{"formula": "orthorhombic perovskite BaO3Ti", "case": "-1.2% biaxial strain in the (001) plane", "xc": "GW (G₀W₀@PBE)", "theoretical Eg [eV]": 3.70, "experiment": "unstrained BaO3Ti (tetragonal, P4mm): band gap = 3.2 eV (approximate)"}